First-principles data

Formula & Case & Method & Remark & Result \\
\hline
polar orthorhombic (Pca21) HfO$_{2}$ with Y on 9.38% of the cation sites and V on 9.38% of the cation sites & 0 GPa, Hf$_{26}$Y$_{3}$V$_{3}$O$_{64}$ quasirandom supercell, single configuration & r2SCAN+rVV10 & the cell is held, and may deform if free & mean Born effective charge of Y 4.04 e; mean Born effective charge of Hf 5.27 e; mean Born effective charge of V 5.56 e; mean Born effective charge of O -2.59 e \\
polar orthorhombic (Pca21) Hf0.25Zr0.75O2 with Y on 6.25% of the cation sites and compensating vacancies on 1.56% of the O sites & stress-free, one quasi-random Zr23Hf7Y2O63 cell & r2SCAN+rVV10 & - & mean Born effective charge of Y 3.98 e; mean Born effective charge of Zr 5.32 e; mean Born effective charge of Hf 5.22 e; mean Born effective charge of O -2.65 e \\